tetragonal rutile SnO$_2$, point defect N$_\text{O}$, charge state -1, C_2v symmetry | RPBE at r2SCAN's lattice | mean separation of the defect's nitrogen atom from 3 neighbouring tin atoms 2.010 angstrom